First-principles data

When a Hf atom (bonded to 4 Cl, and to 2 O of the surface) of intact adsorbed HfCl4 on OH/Si(111) (1 ML, atop) (areal coverage of 0.87 per square nanometer) is calculated with r²SCAN on r²SCAN+rVV10 geometries (remark: an idealized termination; less sure, as electrons probably drifted into a level that the hole pulls down), the Hf Bader charge (core-hole state, incl. hole charge) is 2.46 e and the number of electrons gained by the adsorbate on core-hole formation from Bader analysis, which overestimates the charge transfer is 0.33.

When Mo on the Si site (Mo_Si) in 3C-carborundum in No. 216 (N↑ − N↓ equivalent to 0 μB at q = +2 and 1 μB at q = +1) is calculated with r2SCAN (remark: such values missed their lab check), the spectral width of the emission at T = 0 K (e⁻ capture, initial q = +2) is 0.38 eV.

We ran r2SCAN on brittle cleavage parallel to the (100) crystallographic plane of Ir3Ta in No. 221 (L12, cleavage-plane spacing 1.95 Å, Ir+Ta-terminated on one side and Ir-terminated on the other) and found that its normal traction Tn at rigid opening δ = 0.15 Å is 26.5 GPa, its normal traction Tn at rigid opening δ = 0.3 Å is 41.6 GPa, its normal traction Tn at rigid opening δ = 0.45 Å is 48.7 GPa, its normal traction Tn at rigid opening δ = 0.6 Å is 50.6 GPa, its normal traction Tn at rigid opening δ = 0.8 Å is 47.9 GPa and its normal traction Tn at rigid opening δ = 1.05 Å is 40.5 GPa.

We ran r²SCAN+rVV10 on the reaction W(CO)5* → W(CO)4* + CO* (further dissociation; following W(CO)6 → W(CO)5* + CO*; the grafted W is bonded to four Cu of the surface) on bare Cu(111) surface (A = 0.88 nm² per surface cell) and found that its Bader charge on the reacting W atom in the transition state is 1.35 e and its Bader charge on the reacting C atom in the transition state is 0.92 e.